| crystal | case | functional | force pulling the Ge back (at 13.26 fs) [eV/Å] | force pulling the Ge back (at 24.39 fs) [eV/Å] | force pulling the Ge back (at 39.78 fs) [eV/Å] | force pulling the Ge back (at 58.18 fs) [eV/Å] | force pulling the Ge back (at 75.94 fs) [eV/Å] | force pulling the Ge back (at 99.55 fs) [eV/Å] |
|---|---|---|---|---|---|---|---|---|
| clean Si0.5Ge0.5(100)-p(2×2) surface with buckled dimers | recoil ejection of Ge from the surface, kick along the outward normal to the Ge atom, which has 2 Ge-Ge and 1 Ge-Si bonds to the surface and is outermost, 1.22 nm² cell at 0 K, one trajectory after a recoil of 7.518 eV | r2SCAN molecular dynamics | 2.60 | 3.21 | 2.65 | 1.74 | 1.33 | 1.09 |